First-principles data

TASK on r2SCAN geometries run on β-Ga2O3 (C2/m) with Cl on 1.67% of the O sites (9.5×10²⁰ cm⁻³), periodic array of neutral dopants, site beside 3 Ga (1 of them tetrahedral), at the undoped r2SCAN lattice, no spin-orbit coupling (remark: the same calculation in HSE06 missed its lab check) finished: Fermi level position with respect to the valence band edge (E_F − E_v) = 4.995 eV, blue shift of the absorption edge = 0.948 eV, optical effective mass of the conduction electrons = 0.442 m₀, ħω_p = 1.72 eV
CCSD(T)//ωB97X-D3(BJ) run on dissociative ionization of gas-phase SiF2ClI by electron impact to give SiF2Cl⁺ + I + 2e⁻ (remark: not checked against measurements) finished: 0 K thermochemical limit for the reaction = 11.79 eV
ωB97M-V/C-PCM//B3LYP-D4 run on the aqueous cleavage of the Si-O bond of Si(OH)3-OZr(OH)3 (a cluster model of a silicate of Zr) by water, 3 further explicit waters, in pure water, an alternative to the lowest path found, associative path (remark: this method missed its lab check; the metal has fewer neighbors than in many solids, so may react far more easily than its film; the metal may hold too few waters; forms with a further bridge, which can be much lower, were left out) finished: ΔG‡(25 °C, largest rise from reactants or any earlier minimum) = 89.6 kJ/mol
harmonic transition-state theory on RPBE//rev-vdW-DF2 run on the reaction CHCCCHO* → CCCHO* + CH* on Mo(110) finished: log10(k_f/s⁻¹) at 200 °C = 5.6, log10(k_f/s⁻¹) at 300 °C = 6.9, log10(k_f/s⁻¹) at 400 °C = 7.8, log10(k_rev/s⁻¹) at 300 °C, per site at unit coverages = 2.0